tetragonal FeSr2O2F2 (No. 139) / PET-OMat-S (machine-learned potential) / average volume per atom 15.4 Å^3/atom
tetragonal Ga2VF4 (No. 139) / DFT-PBEsol (remark: doubtful) / average volume per atom 16.9 Å^3/atom